Computed values

Compound; Symmetry; Functional; Magnetic moment per atom [μ_B/atom]
CaCu5-type Cu5Y; -; r2SCAN meta-GGA; 0.0
AlCdCuS3; Cm; r2SCAN+rVV10; 0.0
C2Hf3O; C2/m; DFT (PBEsol); 0.0
Cu2ZnSnTe2Se2; C2; HSE06 hybrid DFT; 0.0